First-principles data

With DD-PBE0 on HSE06 geometries, we obtain for a Mg_Si-Va_O pair in low quartz (SiO2) (charge -1, spin 1/2, about C1 symmetry, nucleus: Mg with 3 O at 1.82 to 1.85 Å, part of the defect, 3.22 Å from the atom with the most spin) a quadrupole coupling eQVzz/h of ²⁵Mg of 31.7 MHz and a net spin on the atom (in its Voronoi cell) of 0.085 electrons. Calculations on a P_O center in MgO (charge +2, spin 1/2, about C2 symmetry, nucleus: Mg with 5 O at 1.93 to 2.18 Å and 1 P at 2.41 Å, 2.41 Å from the atom with the most spin, mean of 2 alike) with r2SCAN on HSE06 geometries (remark: this charge is never the stable one) yield a quadrupole coupling eQVzz/h of ²⁵Mg of -4.62 MHz and a net spin on the atom (in its Voronoi cell) of 0.067 electrons.